Simulation summary

crystal	space group	theory	mean bond length between the Sb site and its 4 nearest neighbours [angstrom]
InAl2SbAs2	Cm	DFT-r2SCAN	2.690
SbAlPAs	Cc	DFT-PBEsol	2.715
ordered Ga0.5Al0.5Sb	P2/m	DFT-r2SCAN	2.719
Ga3AlSb4	Cm	DFT-r2SCAN	2.714
indium gallium antimonide InGa2Sb3	C2/m	DFT-r2SCAN	2.758
InGaAl2N3Sb	Pm	DFT-PBEsol	2.922
InGa2SbAs2	Cm	DFT-r2SCAN	2.682
KZrSbO5	C2/c	DFT-r2SCAN	1.877
Sb3GaP4	Pm	DFT-r2SCAN	2.732
In2Ga5Sb4As3	Cm	DFT-r2SCAN	2.682
ordered In0.75Al0.25Sb0.75As0.25	Cm	DFT-HSE06	2.785
InAlGa2Sb3As	Pm	DFT-r2SCAN	2.693